Simulation summary

| Formula | Space group | System | Functional | Remark | Result |
|---|---|---|---|---|---|
| c-BN | - | Fe_i defect, charge +2, no free-carrier scattering | r2SCAN + T-matrix and Boltzmann transport | this method missed its lab check on dopants that give free carriers; the defect's scattering is probably a little low; rough, as a distortion around the defect is nearly unstable | kL (300 K, defect conc. 1e17 cm⁻³) 808 W/(m K); phononic thermal conductivity at 300 K with 1 × 10¹⁸ defects per cubic centimeter 761 W/(m K); lattice heat conductivity for 1 × 10¹⁹ defects per cubic centimeter at 300 K 541 W/(m K); lattice thermal conductivity at 300 K for a defect concentration of 1 × 10²⁰ cm⁻³ 205 W/(m K) |
| cassiterite (SnO2) | - | Sc_Sn defect, charge -1, no free-carrier scattering, 1e20 defects/cm³ | PBEsol (partly with r2SCAN force constants) + T-matrix and Boltzmann transport | the same calculation in r2SCAN missed its lab check on dopants that give free carriers; the defect's scattering is probably a little low | average phonon-defect scattering rate at 1.5 THz 0.43 ns⁻¹; average phonon-defect scattering rate at 2 THz 1.3 ns⁻¹; average phonon-defect scattering rate at 3 THz 9.3 ns⁻¹; average phonon-defect scattering rate at 4 THz 27 ns⁻¹; average phonon-defect scattering rate at 6 THz 33 ns⁻¹; average phonon-defect scattering rate at 8 THz 53 ns⁻¹ |
| amorphous mixed oxide of indium, gallium and zinc in the atomic proportions 4:2:3 | - | O atom (neighbours In at 2.10 Å (which has 6 O), In at 2.12 Å (6 O), In at 2.13 Å (6 O)), defect-free, quenched sample 1, 1 eV broadening, energy scale calibrated to ZnO's measured peak | LAK with a full core hole on r2SCAN geometries | not checked against measurements; a learned potential made the glass | X-ray absorption cross-section σ at O K-edge peak 1 of 2 1.08 Mb; O K-edge XANES peak height (absolute cross section, 2nd of 2 peaks) 0.84 Mb |
| the reaction OH* → H* + O* on Ru(0001) precovered with 11.8 O per nm² | - | 1.02 nm² cell | harmonic transition-state theory on rev-vdW-DF2 | this method missed its lab check on clean surfaces' barriers; the layer rearranges into a higher form than its reference, and a lower one may exist | base-10 logarithm of the forward reaction rate constant in s⁻¹ at 200 °C 0.0; base-10 logarithm of the forward reaction rate constant in s⁻¹ at 300 °C 2.3; base-10 logarithm of the forward reaction rate constant in s⁻¹ at 400 °C 3.9; log10(k_rev/s⁻¹) at 300 °C, per site at unit coverages 5.0 |
| gas-phase reaction AlCl2(NEtMe) → AlCl2(NHMe) + C2H4 | - | - | transition-state theory on r2SCAN-D4//PBE0-D3(BJ) | not checked against measurements | log10(k∞/s⁻¹) at 200 °C -19.5; log10(k∞/s⁻¹) at 300 °C -13.8; log10(k∞/s⁻¹) at 400 °C -9.7 |
| ionization equilibrium [FeCl(H2O)5]⁺ ⇌ H⁺ + [FeCl(OH)(H2O)4] in aqueous media | - | - | PBE0-D3(BJ)/SMD//B3LYP-D4 with no outer waters and a literature proton hydration energy | the same calculation in ωB97M-V/SMD missed its lab check; the method's mean absolute error on like measurements is 4.1 log units | −log Ka at 25 °C 11.7 |
| AcBbA BcCaB-stacked α-In2Se3 bilayer with the fourfold-coordinated sides facing inward | - | under a vertical pressure of 2 GPa, sites lettered from the bottom, anions in capitals | HSE06 on r2SCAN+rVV10 geometries | not checked against measurements; a layer's own planes slip at some shifts, so it may keep its form only by symmetry | valence band maximum at 0.30 of the way from Γ to M relative to the upper vacuum level -6.995 eV; layer-resolved VBM weight (layer 1, numbered bottom to top) 37 %; layer-resolved VBM weight (layer 2, numbered bottom to top) 63 %; vacuum-aligned CBM at the Gamma point (top-side vacuum reference) -5.707 eV; proportion of the conduction-band-edge state localised in layer 1 from the bottom 47 %; proportion of the conduction-band-edge state localised in layer 2 from the bottom 53 % |
| polar orthorhombic ZrO2 (space group 29) with cation-site Sc at 6.25% and compensating O vacancies on 1.56% of the O sublattice | - | (111) film at -2% biaxial strain, one quasi-random Zr30Sc2O63 cell, lowest unconstrained path found for polarization reversal in 32 formula units | DFT (PBEsol) | not checked against measurements; its saddle is one of uniform reversal | energy barrier for polarization reversal 16.3 meV per formula unit |
| amorphous ternary oxide containing indium and zinc in a mole ratio of 5 to 1 | - | O atom (of a hydroxyl; neighbours Zn at 2.03 Å (which has 5 O), In at 2.15 Å (5 O), In at 2.30 Å (6 O); H at 0.966 Å; 0.97 Å from the defect) at an O vacancy holding two H (charge +2; as one H on metal and a hydroxyl; the missing O was bonded to 4 In and 1 Zn; nearest metals Zn at 2.0 Å, In at 2.3 Å, In at 2.6 Å, In at 2.7 Å and In at 2.8 Å) | r2SCAN ΔSCF | a learned potential made the glass; without the cell's charged background, about 0.2 eV higher per unit of positive charge | O 1s core-level shift (CLS) from the mean O binding energy in the pristine film 1.85 eV |
| clean (110) surface of molybdenum | - | Si atom (in SiH; bonded to H, and to 3 Mo of the surface) of reacted SiH2Cl2 (split into SiH2 (on Mo) and 2 × Cl (on Mo)), coverage 0.89 per nm² | r2SCAN ΔSCF on r2SCAN+rVV10 geometries | its lab check passed, but had no case like this; other products may be lower | binding energy of the Si 2p3/2 photoemission line (zero at the Fermi level, calibrated using one measured line) 98.99 eV |
| cubic CaF2 | - | S_F defect, with the pure elements as reservoirs | HSE06 hybrid DFT | not checked against measurements | midgap formation energy 7.50 eV; ground-state defect charge for EF − EV = Eg/2 0.00 e; defect formation energy of the +3 charge state for EF at the valence band edge -1.77 eV; defect formation energy of the +1 charge state for EF at the valence band edge 3.54 eV; defect formation energy of the 0 charge state for EF at the valence band edge 7.50 eV; defect formation energy of the -1 charge state for EF at the valence band edge 12.28 eV |
| bare Si(100) in the p(2×2) buckled-dimer reconstruction | - | C atom (bonded to O and Cr; one of 5 alike) of intact adsorbed Cr(CO)6, coverage 0.85 per nm² | r2SCAN on r2SCAN+rVV10 geometries | less sure, as electrons probably drifted into a level that the hole pulls down | Bader charge on core-ionised C, counting the hole's positive charge 0.36 e; adsorbate's uptake of Bader electrons in response to core ionisation (overstates the charge transfer) 0.26 |
| tetragonal (P42/nmc) HfO2 with Ti on 12.5% of the cation sites | - | clamped to the polar phase's (111) plane at -2% biaxial strain, in its own lowest orientation, one quasi-random Hf28Ti4O64 cell | r2SCAN+rVV10 | this method missed its lab check; the tetragonal cell is distorted, and is tetragonal only on average; linear only in small fields; functionals disagree widely; the atoms moved further after the cell was relaxed, which leaves some stress | mean static dielectric constant at fixed strain 36.4; out-of-plane static dielectric constant (constant strain, fourfold axis ~55° from the surface normal) 27.8; smallest principal component of the clamped static dielectric tensor 18.6; intermediate principal component of the static permittivity tensor (clamped) 31.5; ε_max^S (static, largest principal value) 59.1 |
| wurtzite ZnO(0001) film sandwiched between N-terminated TaN(111) electrodes under short-circuit conditions | - | 8 cation planes thick, rock-salt TaN strained to fit the film, abrupt single-domain model | r2SCAN+rVV10 | not checked against measurements; an electrode reconstructed; sensitive to the k-mesh; carriers spilled into the film in r2SCAN+rVV10, so barriers and fields reflect a pinned band edge, not the interface | Ez in the film (+z along the out-of-plane polarization) 3.9 MV/cm |
| initially bare MgO(100) after substitution of 5.7 O per nm², each by 2 F | - | reaction O(surface) + 2 HF(g) → 2 F(surface) + H2O(g), 1.41 nm² cell | rev-vdW-DF2//r2SCAN+rVV10 | not checked against measurements; a rebuilt layer, which a real surface needn't reach | ΔEr averaged over coverage from 0 to this value -2.15 eV; ΔEr averaged over the coverage interval starting at 2.8 nm⁻² and ending at this coverage -2.30 eV |
| fluorinated silicate glass (SiOF) containing 7 at.% F (Si36F8O68 cell) | - | reaction Si-F + HF → Si-F + HF of one molecule with one Si-F bond, at one 1.59 Å bond picked for a low product, with the attacked Si bonded to 1 F and 3 O, and the leaving F to 1 Si, at the transition state | r2SCAN+rVV10 | the glass is a bond-switching model | net atomic charge on the attacked Si (Bader) 3.26 e; Bader effective charge of the departing F atom -0.80 e; Bader charge on the F atom of the molecule -0.81 e; Bader charge on the transferred H atom 0.73 e |
| gaseous CF3SF5 | - | name: trifluoromethylsulfur pentafluoride | ωB97M-V//ωB97X-D3(BJ) | - | F 2p character of the vertically ionized orbital 69 %; C 2p character of the vertically ionized orbital 10 %; S 3p character of the vertically ionized orbital 8 %; C 2s character of the vertically ionized orbital 5 %; fraction of the vertically ionized orbital outside the occupied free-atom shells 5 %; rms radius of the orbital vacated by ionization without geometry relaxation 1.7 angstrom |
| Cu self-adatom on Cu(100) with 25 at.% Ru in the outermost layer | - | - | transition-state theory on r2SCAN+rVV10 with PBEsol's prefactor | not checked against measurements; the slab's magnetism may be an artefact; the added element's arrangement is assumed; the prefactor is assumed, and may be tenfold off | exchange rate per path with a surface atom at 25 °C 0.078 s⁻¹; exchange rate per path with a surface atom at 100 °C 43 s⁻¹; exchange rate per path with a surface atom at 250 °C 58000 s⁻¹; exchange rate per path with a surface atom at 400 °C 3.1e+06 s⁻¹ |
| polar orthorhombic HfO2 (space group 29) with cation-site Tm at 12.5% and compensating O vacancies on 3.12% of the O sublattice | - | stress-free, one quasi-random Hf28Tm4O62 cell | DFT (PBEsol) | - | mean static dielectric constant at fixed strain 23.5; static k value along the long a-axis at fixed strain 20.2; b-axis static k value at fixed strain 23.7; εc at fixed strain (static, polar axis) 26.5 |
| tetragonal (P42/nmc) ZrO2 with Ti on 9.38% of the cation sites | - | stress-free, one quasi-random Zr29Ti3O64 cell | r2SCAN+rVV10 | - | mean atomic charge of Ti from Bader analysis 2.33 e; mean atomic charge of Zr from Bader analysis 2.70 e; mean atomic charge of O from Bader analysis -1.33 e |
| gas-phase reaction SiMe2Cl2 + H2O → SiMeCl2(OH) + CH4 | - | - | transition-state theory on PBE0-D3(BJ) | not checked against measurements; the barrier from the reactants' complex may be much higher | log10 of the pseudo-first-order rate coefficient (s⁻¹) at 200 °C under 100 Pa of the co-reactant -17.5; log10 of the pseudo-first-order rate coefficient (s⁻¹) at 300 °C under 100 Pa of the co-reactant -14.0; log10 of the pseudo-first-order rate coefficient (s⁻¹) at 400 °C under 100 Pa of the co-reactant -11.6 |
| gas-phase electron-impact dissociative ionization e + Si2HCl5 → SiHCl2SiCl2⁺ + Cl + 2e | - | parent molecule: pentachlorodisilane | ωB97M-V//ωB97X-D3(BJ) | not checked against measurements | reaction threshold energy from thermochemistry at 0 K 12.02 eV |
| TiCl4 on a distorted clean cubic TaN(100) surface | - | coverage 0.65 per nm², intact | rev-vdW-DF2 | the thin slab distorts; the surface is metastable, as it has a lower form | shortest Ti-N bond length between adsorbate and surface 2.02 angstrom |
| ordered Sc0.125Al0.875N | Cm, monoclinic | Fe_Al defect, an ordered alloy, on the 2a site with 4 N neighbours at a mean 1.91 Å, in the growth that favours it most, with chemical potentials relative to the elements of 0 eV for Fe and -2.23 eV for Al | r2SCAN with HSE06 band edges | the host itself is unstable; the chemical potentials are unsure; not checked against measurements | defect formation energy of the +2 charge state for EF at the valence band edge -0.54 eV; defect formation energy of the +1 charge state for EF at the valence band edge 0.06 eV; defect formation energy of the 0 charge state for EF at the valence band edge 1.11 eV; defect formation energy of the -1 charge state for EF at the valence band edge 4.63 eV; defect formation energy of the -2 charge state for EF at the valence band edge 9.67 eV; midgap formation energy 1.11 eV |
| a-InGaZnO4 cooled at a rate of 3 × 10¹² K/s | - | O atom (neighbours Ga at 1.83 Å (which has 4 O), Ga at 1.85 Å (4 O), Zn at 1.97 Å (4 O)), defect-free, quenched sample 3 | r2SCAN ΔSCF | not checked against measurements; a learned potential made the glass | O 1s core-level shift (CLS) from the mean O binding energy in the pristine film 0.59 eV |
| polar Pca2₁ phase of ZrO2 with 3.12 cat.% Nb and N on 1.56% of anion sites | - | stress-free, one quasi-random Zr31NbO63N cell, single domain, axis 1 the long one and 3 along the polarization as counted from fluorite | DFT (PBEsol) | not checked against measurements | e33 piezoelectric coefficient -1.54 C m⁻²; e31 piezoelectric coefficient -1.73 C m⁻²; e32 piezoelectric coefficient -1.89 C m⁻²; e15 piezoelectric coefficient -0.30 C m⁻²; e24 piezoelectric coefficient 0.82 C m⁻² |
| H2 molecule at an interstitial site in amorphous InGaZnO with an In:Ga:Zn ratio of 1:2:1 | - | mean over sites beside voids | r2SCAN + transition-state theory | a learned potential made the glass; not checked against measurements | log10 rate constant (s⁻¹) for the lowest-barrier conversion of H2 into one metal-bound H and a hydroxyl, q = 0, T = 100 °C 5.3; log10 rate constant (s⁻¹) for the lowest-barrier conversion of H2 into one metal-bound H and a hydroxyl, q = 0, T = 250 °C 7.1; log10 rate constant (s⁻¹) for the lowest-barrier conversion of H2 into one metal-bound H and a hydroxyl, q = 0, T = 400 °C 8.1 |
| Ag substituting for one Si atom at a depth of 3.0 Å in Co/Si-terminated CoSi(100) | - | - | rev-vdW-DF2 | - | height of the silver atom over the uppermost atoms of the pristine surface -2.90 angstrom; Ag offset from the lattice site 0.09 angstrom; distance between Ag and the closest Co atom 2.48 angstrom; distance between Ag and the closest Si atom 2.66 angstrom; net Bader charge of Ag -0.23 e; largest shift in a host atom's position 0.33 angstrom |
| Si–O bond scission in aqueous Si(OSiH3)3-OH, a molecular model of SiO2, by H2O with the aid of H3PO4 | - | 3 further explicit waters, etchant at 1 mol/L, associative path | LC-ωPBE-D3(BJ)/SMD//B3LYP-D4 | this method missed its lab check | ΔG of the reactant complex vs. separated reactants (25 °C) 13.0 kJ mol⁻¹; G(TS1) − ΣG(isolated reactants) at 25 °C (Si–O bond formation and 2 H transfers) 72.7 kJ mol⁻¹; Gibbs free energy of the intermediate (adduct) relative to the separated reactants at 25 °C 67.1 kJ mol⁻¹; Gibbs free energy change ΔG on going from the separated reactants to the second TS (Si–O scission) at 25 °C 73.6 kJ mol⁻¹; G(product complex) − G(separated reactants) at 25 °C 20.1 kJ mol⁻¹ |
| RuSi | Pm-3m | Ti on Si's site | DFT (PBEsol) | not checked against measurements | formation energy relative to the most stable Ti site in the extreme Ru-rich limit, where a native defect has zero formation energy 0.00 eV; formation energy relative to the most stable Ti site in the extreme Si-rich limit, where a native defect has zero formation energy 0.73 eV; ΔEf relative to the most stable Ti site (midpoint chemical potentials) 0.00 eV |
| amorphous mixed oxide of indium, gallium and zinc in the atomic proportions 5:1:3 | - | In atom (bonded to 5 O at 2.07 to 2.21 Å), defect-free, quenched sample 4 | r2SCAN with semicore states | such values missed their lab check, which had only other elements; a learned potential made the glass | ¹¹⁵In C_Q 173 MHz |
| wurtzite GaN(0001) film sandwiched between O-terminated IrO2(101) electrodes under short-circuit conditions | - | 8 cation planes thick, rutile IrO2 strained to fit the film, single domain | RPBE on r2SCAN+rVV10 geometries | the same calculation in HSE06 missed its lab check; the electrode is strained by up to 5.6%; an interface reacted; in GaN, electron barriers came out too high and hole barriers too low | electron SBH at the interface on the tail side of the polarization vector 0.57 eV; Φn (P pointing toward the interface) 1.18 eV; hole injection barrier at the electrode from which the polarization points away 1.45 eV; Φp (P pointing toward the interface) 0.84 eV |